Computed values

hybrid DFT (HSE06) gives BiInSb2Te6 (Imm2) a calculated band gap of 0.0 eV.

hybrid DFT (HSE06) predicts that Cs2Al2As2S (C2/m) (under 8 GPa pressure) has a calculated band gap of 2.1 eV.

B3LYP gives CsBaBr3 (R-3c) (keeping the CsPbBr3 lattice) a calculated band gap of 6.0 eV.

WC gives barium zincate (Cmcm) a calculated band gap of 2.2 eV.

HISS gives Cs2Ac2SeS3 (Pm) a calculated band gap of 3.7 eV.

TPSS gives InAlSe3 (Cc) a calculated band gap of 1.5 eV.

DFT (r2SCAN) gives Ag2CdZrS4 (I-42m) (-1.5% biaxial strain in the (100) plane) a calculated band gap of 1.6 eV.

HSEsol predicts that D022 VPt3 has a calculated band gap of 0.0 eV.